r²SCAN on r²SCAN+rVV10 geometries run on Si(100)-(2×1), with one NH2 and one H on each dimer, and every NH2 on the same side of the row, reacted CO (turned into CH2NO (with NH2 from the slab, on Si)), coverage 0.85 per nm² (remark: other products may be lower) finished: shift of the vacuum level by the adsorbate (relative to the adsorbate-free surface) = 0.17 eV
LAK on r²SCAN geometries run on amorphous In-Ga-Zn oxide (In:Ga:Zn = 5:1:3), In atom (bonded to 6 O; 2.72 Å from the defect) at interstitial H (charge -1; as H on metal; nearest metals In at 1.8 Å, Zn at 1.9 Å, In at 2.7 Å, Zn at 2.8 Å and Zn at 3.6 Å) (remark: such values missed their lab check, which had only other elements; a learned potential made the glass; usually not the lowest form at this charge) finished: quadrupole coupling C_Q of ¹¹⁵In = -189 MHz
HSE06-D3(BJ)//r²SCAN+rVV10 run on methylated a-SiO2 slab modeling SiOCH, bearing 2.8 Si-CH3 groups and 1.4 OH groups per nm², reaction O-H* + BuCN → O-(BuCN·H)* (BuCN = pentanenitrile), 1.45 nm² cell (remark: r2SCAN+rVV10 missed its lab check on barriers; one patch of a glass that a learned potential made; the slab may have a lower form) finished: activation barrier (from the adsorbed state) = 2.30 eV, transition-state energy (relative to the separated reactants) = 1.30 eV
r²SCAN run on amorphous InGaZnO4 with a low mass density of 4.75 g cm⁻³, O atom (bonded to 1 In, 1 Ga and 1 Zn; 3.41 Å from the defect) at an O vacancy holding one H (charge -1; as H on metal; the missing O was bonded to 1 Ga and 2 Zn; nearest metals Ga at 1.8 Å, Zn at 2.3 Å, Zn at 2.7 Å, In at 3.1 Å and Ga at 3.8 Å) (remark: such values missed their lab check; a learned potential made the glass; metals trap two of the electrons, and in HSE06 such forms are almost never as stable as charge +1) finished: quadrupole coupling C_Q of ¹⁷O = 4.58 MHz, field-gradient asymmetry η = 0.53